Calculations on the reaction MoCl5 → MoCl4* + Cl* at a full inhibitor layer of (dimethylamino)trimethylsilane (bound by SiMe3(NMe2) → SiC5H14N* + ½ H2; 1.9 per nm²), less one molecule per cell, on clean distorted cubic-phase TaN(100) (1.54 nm² cell, gas at 10 Pa) with transition-state theory on rev-vdW-DF2//r2SCAN+rVV10 (remark: not checked against measurements; its electronic state is in doubt; the ideal slab's distortion is peculiar to this cell; with estimated vibrations) yield an activation energy of the reaction from the adsorbed state, from the local Arrhenius slope at 400 °C of 0.81 eV, a lg(k/s⁻¹) for the reaction starting from the adsorbed state, 400 °C of 7.2, a lg(k_rev/s⁻¹), T = 400 °C of 6.6 and a log10 of the site-normalised forward rate (s⁻¹) at 400 °C, reverse step neglected of 4.1. With transition-state theory on optB88-vdW//r2SCAN+rVV10, we obtain for the reaction C4H7O2* + H2 → nPrCOOH + H* at a full inhibitor layer of butanoic acid (bound by nPrCOOH + OH* → C4H7O2* + H2O; 4.5 per nm²) on amorphous Al2O3 with 7.2 OH per nm² (1.11 nm² cell, gas at 10 Pa) (remark: r2SCAN+rVV10 missed its lab check on layers' densities and losses; one patch of a glass that a learned potential made; the reference surface relaxed to a lower form; the slab has a lower form) an E_a for desorption of the gaseous product (Arrhenius, 250 °C) of 0.94 eV and a base-10 logarithm of the product desorption rate constant in s⁻¹ at 250 °C of 8.2. Calculations on the reaction CoCp(CO)2 → Co(CO)2* + C5H5* (CoCp(CO)2 = dicarbonyl(cyclopentadienyl)cobalt) on amorphous HfO2 with 6.7 OH/nm² (1.19 nm² cell, gas at 10 Pa) with transition-state theory on r2SCAN+rVV10 (remark: this method missed its lab check on sticking probabilities; a lower path may exist; one patch of a glass that a learned potential made; the saddle may be that of another motion; with estimated vibrations) yield a log10 of the first-order pre-exponential factor for reaction of the adsorbed species in s⁻¹ at 250 °C of 13.1 and a lg(k/s⁻¹) for the reaction starting from the adsorbed state, 250 °C of -8.6. Calculations on the reaction Hf(MeCp)2Me(OMe) → Hf(MeCp)2Me* + OMe* (Hf(MeCp)2Me(OMe) = methoxo(methyl)bis(methylcyclopentadienyl)hafnium) on (2×2)-O/Ru(0001) with 1/4 ML of O at hcp sites (1.01 nm² cell, gas at 10 Pa) with transition-state theory on optB88-vdW//r2SCAN+rVV10 (remark: r2SCAN+rVV10 missed its lab check on sticking probabilities; a lower path may exist; crowded by its periodic images; the product can fall back, so it assumes a further step that takes 1 s; with estimated vibrations) yield a common logarithm of the net per-site reaction rate in s⁻¹ at 150 °C, competition from other reactions ignored of 3.6, a common logarithm of the net per-site reaction rate in s⁻¹ at 250 °C, competition from other reactions ignored of 0.3, a common logarithm of the net per-site reaction rate in s⁻¹ at 350 °C, competition from other reactions ignored of -2.2 and a common logarithm of the net per-site reaction rate in s⁻¹ at 450 °C, competition from other reactions ignored of -4.1. With r2SCAN+rVV10, we obtain for the reaction C2H5S* + H2 → C2H6S + H* at a full inhibitor layer of diethyl sulfide (bound by Et2S → C2H5S* + C2H5*; 2.2 per nm²) on bare TiN(100) (1.78 nm² cell) a d_TS(H–S) of the bond formed in the reaction of 1.42 Å, a H-H distance at the transition state, for a bond that the reaction breaks of 1.43 Å, a shorter of the two scissile sulfur–titanium bond distances at the transition state of 2.64 Å, a sulfur–titanium distance in the transition state for the longer of the two such bonds broken in the reaction of 3.29 Å, a lower bound on the imaginary frequency of the transition state of 58 cm-1 and a ZPE(TS) − ZPE(separated reactants) of 0.09 eV. Calculations on the reaction [C4H9S]* + HfCl4 → Cl* + [C4H9S]HfCl3 at a full inhibitor layer of butanethiol (bound by BuSH → C4H9S* + ½ H2; 5.6 per nm²) on clean copper (110) surface (1.08 nm² cell) with r2SCAN+rVV10 (remark: not checked against measurements; from a constrained structure, not a true saddle; the top may be a constrained point on the way into the layer) yield a TS energy relative to separated reactants of 1.09 eV. Calculations on the reaction [C4H9S]* + MoCl5 → Cl* + [C4H9S]MoCl4 at a full inhibitor layer of butanethiol (bound by BuSH + OH* → C4H9S* + H2O; 3.1 per nm²), less one molecule per cell, on amorphous Ta2O5 with 4.7 OH/nm² (1.27 nm² cell, gas at 10 Pa) with transition-state theory on optB88-vdW//r2SCAN+rVV10 (remark: not checked against measurements; one patch of a glass that a learned potential made; the slab has a lower form; with estimated vibrations) yield an activation energy of the reaction from the adsorbed state, from the local Arrhenius slope at 400 °C of 0.07 eV, a lg(k/s⁻¹) for the reaction starting from the adsorbed state, 400 °C of 12.7, a lg(k_rev/s⁻¹), T = 400 °C of 12.2 and a base-10 logarithm of the product desorption rate constant in s⁻¹ at 400 °C of 11.4. With rev-vdW-DF2//r2SCAN+rVV10, we obtain for the reaction [C5H7O2]* + Ru(EtCp)2 → EtCp* + [C5H7O2]Ru(EtCp)* (Ru(EtCp)2 = bis(ethylcyclopentadienyl)ruthenium) at a full inhibitor layer of acetylacetone (enol) (bound by Hacac + OH* → C5H7O2* + H2O; 2.5 per nm²), less one molecule per cell, on model ruthenium native oxide, disordered RuO2 on Ru(0001), OH density 3.8 per nm² (1.57 nm² cell) (remark: not checked against measurements; from a constrained structure, not a true saddle; its electronic state is in doubt; one patch of a glass that a learned potential made) a TS energy relative to separated reactants of 2.67 eV and an activation barrier relative to the adsorbed state of 3.78 eV. Calculations on the reaction O-H* + MoO2(acac)2 → O-MoO(OH)(acac)2* (MoO2(acac)2 = bis(acetylacetonato)dioxomolybdenum) on hydroxylated monoclinic ZrO2(-111), with 4.5 bridging OH per nm² (1.33 nm² cell) with optB88-vdW//r2SCAN+rVV10 (remark: not checked against measurements; other bonds change too) yield an energy change from isolated reactants to adsorbed products, surface annealed of -2.05 eV. Calculations on the reaction O-H* + SiH2I2 → O-SiH2I* + HI at a full inhibitor layer of (dimethylamino)trimethylsilane (bound by SiMe3(NMe2) + H* → SiC3H9* + C2H7N; 2.8 per nm²), less one molecule per cell, on amorphous SiO2 with 4.1 OH/nm² (1.45 nm² cell) with ωB97M-V//r2SCAN+rVV10 (remark: not checked against measurements; from a constrained structure, not a true saddle; one patch of a glass that a learned potential made; the slab has a lower form) yield a TS energy relative to separated reactants of 0.29 eV, an activation barrier relative to the adsorbed state of 0.89 eV and an E_TS(inhibited) − E_TS(uninhibited), each at its best site of 0.06 eV. With transition-state theory on optB88-vdW//r2SCAN+rVV10, we obtain for H2 adsorbed on wurtzite CoO(0001) with 5.7 bridging OH per nm² (a model of cobalt's native oxide), carrying the product of Ru(EtCp)2 → C14H17Ru* + H* (by C-H scission, and then H2O leaves to the gas, taking the surface's OH with it) (1.40 nm² cell, gas at 10 Pa) (remark: not checked against measurements; the precursor's own reaction is doubtful; this method nearly closes the oxide's gap) a log10 of the equilibrium site occupancy (fraction of sites) by the intact molecule at 250 °C, neglecting reactions of -7.1. Calculations on HfCl4 adsorbed on a full inhibitor layer of pinacolborane (bound by HBpin + H* → BC6H12O2* + H2; 1.7 per nm²) on amorphous Si3N4, surface groups: 4.3 NH2/nm² + 4.3 NH/nm² (1.16 nm² cell, gas at 10 Pa) with transition-state theory on optB88-vdW//r2SCAN+rVV10 (remark: not checked against measurements; one patch of a glass that a learned potential made; the slab has a lower form; with estimated vibrations) yield a log10 of the equilibrium site occupancy (fraction of sites) by the intact molecule at 250 °C, neglecting reactions of 0.0.